scalar-relativistic ωB97M-V run on an isolated pair of neutral Ir and Hg atoms, lowest electronic state found, head-on collision, by centre-of-mass energy (remark: not checked against measurements) finished: apsis of the collision at 300 eV = 1.033 Å, apsis of the collision at 1000 eV = 0.788 Å, apsis of the collision at 3000 eV = 0.594 Å
r²SCAN+rVV10 run on clean TiN(100) surface, HfCl4 adsorbed on a full inhibitor layer of butanethiol (bound by BuSH → C4H9S* + ½ H2; 5.6 per nm²), cell footprint 1.78 nm² (remark: the reference layer relaxed to a lower form) finished: minimum interatomic distance between Hf of the adsorbed molecule and H of the inhibitor layer = 3.00 Å, precursor Hf height above the top non-hydrogen atom of the undisturbed layer = 3.4 Å, net Bader charge of the adsorbed molecule = 0.00 e
ωB97M-V//ωB97X-D3(BJ) run on the gas-phase dissociative electron attachment e⁻ + HfHCl2 → HfCl2⁻ + H (remark: not checked against measurements) finished: minimum energy thermochemically required for the reaction at 0 K = 1.67 eV
HSE06 run on near-interface Si vacancy in SiO₂/Si(110), 4.7 Å into the Si from interface 1, Si coordination 4 (remark: one site in one model) finished: total spin magnetisation in charge state 0 = 0.00 Bohr magnetons, shortest Si···Si separation across the vacancy, charge state 0 = 2.81 Å
ωB97M-V//ωB97X-D3(BJ) run on the gas-phase ion-pair formation e⁻ + HfH2Cl → HfH2⁺ + Cl⁻ + e⁻ (remark: not checked against measurements) finished: minimum energy thermochemically required for the reaction at 0 K = 8.88 eV
r2SCAN run on amorphous In-Ga-Zn oxide (In:Ga:Zn = 1:1:2), Zn atom (bonded to 4 O; 3.58 Å from the defect) at interstitial H (charge +1; as a hydroxyl; nearest metals Zn at 2.2 Å, Zn at 2.4 Å, Zn at 2.5 Å, Ga at 2.5 Å and In at 2.7 Å) (remark: not checked against measurements; a learned potential made the glass; without the cell's charged background, about 0.2 eV higher per unit of positive charge; with the core hole its sign may differ) finished: initial-state Zn 1s binding energy relative to the average for zinc in the defect-free film = -0.26 eV, ΔEB(Zn 1s, initial state) with respect to the same site in the defect-free cell = -0.08 eV
r²SCAN+rVV10 run on fluorine-passivated β-Ga₂O₃(010) with 11.6 fluorine atoms per nm², reaction Ga(OiPr)* + F* + iPrOH(g) → Ga(OiPr)2* + HF(g) at a top Ga atom (originally bonded to 3 F and 2 O), simulation cell with a 1.37 nm² cross-section parallel to the surface (remark: not checked against measurements; a state may be metastable; the surface is metastable, as it has a lower form) finished: reaction energy of the ligand uptake step = -0.05 eV
r2SCAN run on amorphous In-Ga-Zn-O (In:Ga:Zn = 1:3:6), Zn atom (bonded to 4 O; 2.43 Å from the defect) at interstitial H (charge -1; as a hydroxyl; nearest metals Zn at 2.4 Å, Zn at 2.4 Å, Zn at 2.6 Å, Ga at 2.7 Å and Ga at 2.8 Å) (remark: not checked against measurements; a learned potential made the glass; metals trap two of the electrons, and in HSE06 such forms are almost never as stable as charge +1; includes a lasting rearrangement of the glass; without the cell's charged background, about 0.2 eV higher per unit of positive charge; with the core hole its sign may differ) finished: initial-state Zn 1s binding energy relative to the average for zinc in the defect-free film = 0.07 eV, ΔEB(Zn 1s, initial state) with respect to the same site in the defect-free cell = -0.07 eV
ωB97M-V//ωB97X-D3(BJ) run on dissociation of rearranged BHI₂⁺ into BHI and I⁺ in the gas phase (remark: not checked against measurements) finished: energy change on dissociation at 0 K = 4.40 eV
transition-state theory on HSE06-D3(BJ)//r²SCAN+rVV10 run on α-cristobalite SiO₂(101) terminated by 4.9 non-geminal single silanol groups per nm², reaction O-SiMe3* + O3 → O-SiMe2(OOOMe)* (oxidant's insertion; following O-H* + SiMe3(NMe2) → O-SiMe3* + HNMe2; the grafted Si is bonded to one O of the surface), cell cross-section 1.63 nm² parallel to the surface (remark: not checked against measurements; one determinant describes ozone poorly) finished: log10 of the reaction rate per free site in s⁻¹ from the gas at 1 Torr and 100 °C = -13.4, log10 of the reaction rate per free site in s⁻¹ from the gas at 1 Torr and 200 °C = -10.3, log10 of the reaction rate per free site in s⁻¹ from the gas at 1 Torr and 300 °C = -8.2, log10 of the reaction rate per free site in s⁻¹ from the gas at 1 Torr and 400 °C = -6.8, base-10 logarithm of the rate constant (s⁻¹) at 100 °C, with the adsorbed state as the initial state = -6.0, base-10 logarithm of the rate constant (s⁻¹) at 200 °C, with the adsorbed state as the initial state = -2.4
r²SCAN-D4//ωB97X-D3(BJ) run on gaseous Si(allyl)Me3, name: (allyl)trimethylsilane (remark: not checked against measurements) finished: vertical IE = 8.59 eV, adiabatic ionization energy = 7.93 eV
ωB97X-D3(BJ) run on gaseous InF(OH), name: fluoro(hydroxo)indium finished: Hirshfeld charge on In = 0.63 e, Hirshfeld charge on F = -0.37 e, total Hirshfeld charge on the hydroxido ligand = -0.26 e, Hirshfeld spin population ρ_spin(In) = 0.70, Hirshfeld spin population ρ_spin(F) = 0.10, Hirshfeld spin population of the OH ligand = 0.20
r²SCAN-D4/SMD//B3LYP-D4 with no outer waters run on aqueous ligand substitution [TaO(OH)₃(H₂O)₂] + C₇H₆O₂ → [Ta(C₇H₅O₂)(OH)₄(H₂O)] + H₂O, ligand, in any protonation state: benzoate (remark: not checked against measurements, and ωB97M-V/SMD's mean absolute error on binding constants is 8.1 log units) finished: decadic logarithm of Keq at 25 °C = 5.6
r²SCAN+rVV10 run on unsaturated Si bond (backing atoms Ge, Ge, Si) in the vicinity of the boundary between HfO₂/SiO₂ and Si₀.₇₅Ge₀.₂₅(001) constrained to the Si in-plane lattice parameter, 0.6 Å into the Si0.75Ge0.25 from interface 4, the lower (001) face of Si0.75Ge0.25 against SiO2, total charge 0, reaction: Si• + H2O → Si-OH + H (remark: one path at one site in one model; the released atom ends up bonded, not free; may include a change elsewhere in the stack; not checked against measurements) finished: IS energy referenced to the separated reactants, neutral dangling bond and gas-phase H₂O = -0.26 eV, TS energy referenced to the separated reactants, neutral dangling bond and gas-phase H₂O = 0.86 eV, EFS − E(DB⁰) − E(H₂O, gas) = -0.35 eV
r²SCAN+rVV10 run on bare Si(100) slab with p(2×2) dimer buckling, surface Si atom (bonded to 3 Si, and to Si of the adsorbate; 0.3 Å below the adsorbate-free surface's top heavy atom) beside reacted SiCl4 (split into Cl3Si (on Si) and Cl (on Si)), adsorbate coverage of 0.85 per nm² (remark: other products may be lower) finished: length of the shortest silicon–silicon bond = 2.35 Å, d_max(Si–Si) = 2.41 Å, Si–Si bond length to the adsorbate = 2.32 Å
RPBE//r²SCAN+rVV10 run on HfO₂(1̄11) (monoclinic, chlorinated surface, 9.2 Cl/nm²), ligand transfer Cl* + Hacac → acac* + HCl, which hands acac to a top Hf atom (originally bonded to 4 O and 3 Cl), simulation cell with a 1.31 nm² cross-section parallel to the surface (remark: not checked against measurements; includes the strain of a crowded layer) finished: adsorption energy of the reactant in the initial state, negative when bound = 0.30 eV
PBE0-D3(BJ)//ωB97X-D3(BJ) run on gas-phase dissociative ionization e⁻ + TaCl3(OtBu) → TaCl3 + OtBu⁺ (rearranged) + 2 e⁻ (remark: not checked against measurements; a ground state's spin is unsure) finished: minimum energy thermochemically required for the reaction at 0 K = 10.56 eV
HSE06 run on 2H-MoS₂, Si_{Mo} defect finished: (0/-) level relative to the valence band maximum = 0.30 eV, (0/-) level's depth below the conduction band minimum = 1.15 eV, (-/2-) level relative to the valence band maximum = 0.79 eV, (-/2-) level's depth below the conduction band minimum = 0.66 eV
LAK ΔSCF on r²SCAN geometries run on amorphous ternary oxide containing indium and gallium in a mole ratio of 3 to 1, O atom (neighbours In at 2.08 Å (which has 5 O), In at 2.08 Å (5 O), In at 2.13 Å (6 O)), undefected host, quenched structure no. 2 (remark: not checked against measurements; a learned potential made the glass) finished: ΔBE(O 1s) relative to the O mean in the defect-free film = 0.01 eV
r2SCAN run on amorphous In-Ga-Zn-O (In:Ga:Zn = 2:1:1), O atom (bonded to 2 In and 2 Zn; 3.03 Å from the defect) at an O vacancy holding two H (charge +2; as one H on metal and a hydroxyl; the missing O was bonded to 2 In and 2 Zn; nearest metals Zn at 1.9 Å, In at 2.2 Å, In at 2.2 Å, Zn at 2.6 Å and Zn at 3.5 Å) (remark: not checked against measurements; a learned potential made the glass; without the cell's charged background, about 0.2 eV higher per unit of positive charge; with the core hole its sign may differ) finished: initial-state O 1s binding energy relative to the average for oxygen in the defect-free film = 0.25 eV, ΔEB(O 1s, initial state) with respect to the same site in the defect-free cell = 0.16 eV
rev-vdW-DF2 run on RhF₅(ads) on Rh(111) finished: ΔZPVE on adsorption = 0.01 eV, sum of net atomic Bader charges over the adsorbate = -1.32 e, ΔΦ_ads at an area of 1.01 nm² per adsorbate = 1.52 eV, ω_max of the adsorbate (harmonic) = 576 cm-1
HSE06 on r²SCAN geometries run on amorphous In-Ga-Zn oxide (In:Ga:Zn = 2:1:3), In atom (with a share of the trapped electrons; neighbours O at 2.07, 2.19, 2.24 and 2.34 Å; nearest metal In at 2.98 Å; 3.42 Å from the defect) at an O vacancy holding one H (charge -1; as H on metal; the missing O was bonded to 2 In and 1 Zn; nearest metals Zn at 1.8 Å, In at 2.1 Å, In at 2.3 Å, In at 3.3 Å and In at 3.4 Å) (remark: such values missed their lab check, which had only other elements; a learned potential made the glass; metals trap two of the electrons, and in HSE06 such forms are almost never as stable as charge +1; includes a lasting rearrangement of the glass; the sign means little, as η is near 1) finished: ¹¹⁵In NMR quadrupolar coupling parameter C_Q = -237 MHz, EFG asymmetry parameter η = 0.90
r2SCAN run on amorphous ternary oxide containing gallium and zinc in a mole ratio of 2 to 1, Ga atom (neighbours O at 1.84, 1.85 and 1.88 Å; nearest metal Ga at 2.88 Å; 1.62 Å from the defect) with the most spin in its sphere at an O vacancy (charge +1; the missing O was bonded to 2 Ga and 1 Zn; nearest metals Ga at 1.6 Å, Zn at 2.0 Å, Ga at 2.5 Å, Zn at 2.9 Å and Ga at 3.1 Å) (remark: a learned potential made the glass; this form is never the stable one in HSE06) finished: s-orbital spin population in the atom's PAW sphere = 0.128 electrons, np↑ − np↓ within the atomic PAW sphere = 0.126 electrons, nd↑ − nd↓ in the atom's PAW sphere = 0.005 electrons
LAK + Boltzmann transport with a constant relaxation time run on Sc-Ni-In compound ScNi₂In [No. 225], r2SCAN-relaxed structure (remark: the same calculation in r2SCAN missed its lab check on Hall coefficients for a constant mean free path) finished: weak-field ordinary Hall coefficient at 295 K = 0.811 ×10⁻¹⁰ m³/C
r²SCAN ΔSCF on r²SCAN+rVV10 geometries run on clean Mo(110), surface Mo atom (bonded to 10 Mo, and to Al of the adsorbate; 0.1 Å below the adsorbate-free surface's top heavy atom) beside intact adsorbed AlCl3, adsorbate coverage of 0.89 per nm² (remark: its lab check passed, but had no case like this; at best metastable, as a reacted form is lower) finished: Mo 3d5/2 core-level binding energy (CLBE, Fermi-level reference, aligned to one measured peak) = 227.40 eV, XPS chemical shift of Mo 3d5/2 from the substrate component = -0.49 eV, initial-state part of BE(Mo 3d5/2) − BE(substrate Mo 3d5/2) = -0.46 eV, core-hole screening contribution to the Mo 3d5/2 BE shift relative to the substrate signal = -0.03 eV
r²SCAN+rVV10//rev-vdW-DF2 run on reaction Ni(cyclo[CCHCHCHCH])(NO)* → Ni(NO)* + cyclo[CCHCHCHCH]* on Ni-terminated δ-Ni2Si(100) (axes b < a < c) (remark: the same calculation in rev-vdW-DF2 missed its lab check) finished: activation energy from the adsorbed reactant = 0.57 eV
HSE06 on r²SCAN geometries run on amorphous In-Ga-Zn-O (In:Ga:Zn = 1:2:1), O atom (bonded to 3 In and 1 Zn; 3.06 Å from the defect) at interstitial H (charge +1; as a hydroxyl; nearest metals Ga at 2.4 Å, In at 2.6 Å, In at 2.7 Å, In at 2.9 Å and In at 3.0 Å) (remark: such values missed their lab check; a learned potential made the glass) finished: C_Q(¹⁷O) = -3.36 MHz
r²SCAN+rVV10 run on La₂Si₂O₇ in non-crystalline form, reaction La-O + H2O → La-OH + H-O of one molecule with one La-O bond, at one 2.64 Å bond picked as typical, with the attacked La bonded to 8 O, and the leaving O to 1 Si and 3 La at angles of 94°, 98° and 113° to the bond, at the transition state (remark: a learned potential made the glass; other bonds change too; the attacked bond doesn't fully break; a higher saddle may lie on the way) finished: imaginary vibrational frequency with the remaining glass atoms frozen = 138 cm-1, distance between the attacked La and the leaving O = 2.77 Å, distance from the molecule-derived O to the attacked La site = 2.42 Å, d(O_molecule–H_transferred) = 2.14 Å, distance of the transferred hydrogen atom from the leaving oxygen atom = 0.98 Å
r²SCAN with semicore states run on amorphous In-Ga-Zn-O (In:Ga:Zn = 3:2:1), In atom (bonded to 5 O at 2.00 to 2.58 Å), undefected host, quenched structure no. 1 (remark: such values missed their lab check, which had only other elements; a learned potential made the glass) finished: ¹¹⁵In NMR quadrupolar coupling parameter C_Q = -350 MHz
transition-state theory on rev-vdW-DF2//r²SCAN+rVV10 run on non-crystalline Si₃N₄ with 4.3 surface NH₂ and 4.3 surface NH per square nanometer, reaction N-H* + HfCp2Cl2 → N-Hf(C5H5)2Cl* + HCl (HfCp2Cl2 = dichlorobis(cyclopentadienyl)hafnium), in-plane cell area 1.16 nm², pressure of the gas 10 Pa (remark: not checked against measurements; its edge-sharing tetrahedra may be unusually reactive; one patch of a glass that a learned potential made; the adsorbed by-product has given its proton to another atom; the slab has a lower form) finished: activation energy from the local Arrhenius slope for gaseous product desorption at 250 °C = 1.11 eV, log10 k_des (k_des in s⁻¹) for the gaseous product at 250 °C = 5.9
r2SCAN run on orthorhombic Hf0.5Zr0.5O2 between TiN(111) electrodes, N atom (bonded to 3 Ti at 2.10 to 2.15 Å and 2 Zr at 2.15 to 2.19 Å; 3.6 Å from the defect's centre; 1.3 Å outside the electrode's outer plane that the polarization points towards) at Al on Ti's site (in the electrode's outer plane that the polarization points towards) in a stack (remark: one small model of the interface; includes a wider rearrangement of the stack; atoms move off their sites; the stack's own moments are left out) finished: ground-state QTAIM charge of N = -1.83 e
RPBE run on Nb_1 on Cu(111), adsorption only, no surface reaction (remark: the same calculation in r2SCAN+rVV10 missed its lab check) finished: Eb = E_slab + E_atom − E_slab+atom = 2.96 eV